crystal, system, method, remark, result
reaction [NbOF(OH)2(H2O)2] + HF ⇌ [NbOF2(OH)(H2O)2] + H2O in aqueous solution, -, ωB97M-V/C-PCM//B3LYP-D4 with no outer waters, "not checked against measurements, and ωB97M-V/SMD's mean absolute error on binding constants is 8.1 log units", base-10 logarithm of the equilibrium constant at 25 °C 7.6
amorphous SiO2 with a surface OH density of 4.1 nm⁻², "band of the O-H stretch of hydrogen-bonded OH bonded to Si (the highest in wavenumber of 3 such; one mode per cell) at the reacting site before the step O-H* + SiMe3Cl → O-SiMe3* + HCl, cell area 1.5 nm²", GGA-PBEsol, "one small patch, and a learned potential made the glass", bond length averaged over the stretching bonds 0.984 Å